Computed values

* Pt4HfSr2Ge3 (space group C222, #21), Au replacing Pt (Au_Pt) (site 1 of 3), 1/12 substitution: r2SCAN meta-GGA substitution energy 0.81 eV
* Ta4Hf2C5 (space group C2/m, #12), B replacing C (B_C) (next to 6 Hf), 1/15 substitution: HISS mean density of states in a window of roughly ±0.4 eV centred on EF 0.223 states/eV per atom
* Cu2RhSc (space group P4/mmm, #123): OFR2 mean density of states in a window of roughly ±0.4 eV centred on EF 0.214 states/eV per atom
* Zr4Hf2CO2 (space group C2/m, #12): DFT (PBEsol) V/N 15.6 Å3/atom
* GaRh2Sc4 (space group R-3m, #166), (0001) facet, slab thickness = 7.3 Å: r2SCAN meta-GGA mean density of states in a window of roughly ±0.2 eV centred on EF 0.467 states/eV per atom
* GaFeMn2 (space group Fm-3m, #225), (110) facet, slab thickness = 8.2 Å: HSE12 (remark: doubtful: it includes the strain energy of another functional's geometry) surface energy 1.01 J m-2
* BiAsSe2Te (space group C2/m, #12): MS0 theoretical VBM–CBM gap 0.49 eV
* CoZr6Si2 (space group P31m, #157): vdW-DF-cx mean density of states in a window of roughly ±0.4 eV centred on EF 1.035 states/eV per atom
* In6As5Sb (space group C2), Fe substituting for In (next to 4 As), 1 in 24: r2SCAN0 M_tot per cell 5 μB, largest local spin magnetic moment μ_spin 3.797 μB
* Ti3V2CrC6 (space group C2/m), Sc substituting for Ti (site 1 of 2), 1 in 6: HSE06 hybrid DFT mean density of states in a window of roughly ±0.4 eV centred on EF 0.152 states/eV per atom, near-EF spin polarization -0.49 %, M_tot per cell 5.237 μB, largest local spin magnetic moment μ_spin 2.261 μB
* Ti4C3Bi (space group R-3m, #166), (11-20) facet, slab thickness = 7.9 Å: r2SCAN meta-GGA mean density of states in a window of roughly ±0.2 eV centred on EF 0.595 states/eV per atom
* Nb2Ti3ZrSb2 (space group I4mm, #107): DFT (PBEsol) compression modulus 136 GPa
* N2S3Cl2 (space group P2_1, #4): HSE06+D3 avg. interlayer spacing 4.416 angstrom
* Sn4Ni2Co (space group C2/m, #12), (110) facet, slab thickness = 3.8 Å: HSE06 hybrid DFT mean density of states in a window of roughly ±0.2 eV centred on EF 0.360 states/eV per atom, near-EF spin polarization -9.47 %, largest local spin magnetic moment μ_spin 2.024 μB
* Mn2Pd3Ag6 (space group C2/m): HSE06 hybrid DFT theoretical VBM–CBM gap 0.00 eV
* Ga4Pd3PtBa2 (space group C222, #21): r2SCAN-L mean density of states in a window of roughly ±0.4 eV centred on EF 0.528 states/eV per atom
* AlRu4Ta2Ti, (110)-cut slab, about 9 Å thick, with gallium in place of the outermost aluminum: r2SCAN meta-GGA workfunction 4.56 eV
* NiScLaP2 (space group P6_3mc, #186): PBEsol+DMFT maximum long-time d-shell magnetic moment in the paramagnetic phase 0.000 μB, largest instantaneous d-shell magnetic moment 1.001 μB
* CrBiF6 (space group R-3, #148), neutral missing Bi atom (v_Bi), 32-atom supercell: DSH (remark: doubtful) theoretical maximum bandgap in the neighbourhood of the Fermi energy 5.492 eV
* AlCo6Ge (space group P4/mmm, #123), neutral Al-on-Co antisite (Al_Co) (site 3 of 3), 32-atom supercell, elemental reference states: r2SCAN meta-GGA energy of formation 0.61 eV
* BaAg2GaSn (space group P4/nmm), (100) surface, 7.1 Å film: HSE06 hybrid DFT (remark: doubtful) mean density of states in a window of roughly ±0.2 eV centred on EF 0.383 states/eV per atom
* Ni6PtCo4Fe (space group Immm, #71): r2SCAN meta-GGA mean nearest-neighbour (NN) distance of cobalt for a coordination number of 12 2.503 angstrom
* ZrMnPt2 (space group P4/mmm), neutral Pt-on-Zr antisite, 32-atom cell: r2SCAN meta-GGA mean density of states in a window of roughly ±0.4 eV centred on EF 0.505 states/eV per atom, near-EF spin polarization -59.24 %, M_tot per cell 27.7 μB, largest local spin magnetic moment μ_spin 3.850 μB
* Sn2Ti6ZrSi2 (space group R3m, #160): DFT-LDA mean density of states in a window of roughly ±0.4 eV centred on EF 1.034 states/eV per atom
* La2Ca4As3O2 (space group I4/mmm, #139): DFT (PBEsol) V/N 22.5 Å3/atom
* BiCaKI6 (space group P312, #149), (11-20) facet, slab thickness = 3.9 Å: HSE12s theoretical minimum direct band gap 2.892 eV
* Ga2InSc2N5 (space group C2/m, #12), (001) facet, slab thickness = 9.9 Å: HSE06 hybrid DFT VBM depth below vacuum 5.87 eV
* CrAl8 (space group I4/mmm): DFT (PBEsol) net magnetic moment μ 0.26 μ_B/atom
* Ti2Sn2AuAg3Te8 (space group C2, #5): r2SCAN meta-GGA heat of formation -0.28 eV per atom
* Ga4PdPt3Ba2 (space group C222, #21), neutral Pd-on-Ga antisite (Pd_Ga) (site 1 of 3), 30-atom supercell, elemental reference states: DFT (PBEsol) energy of formation 0.71 eV
* TlHf2C MAX phase: HSE06 hybrid DFT (remark: doubtful) mean density of states in a window of roughly ±0.4 eV centred on EF 0.202 states/eV per atom
* SbSe2 (space group P-3m1, #164), ultrathin sheet, 5 monolayers: DFT-LDA workfunction 5.46 eV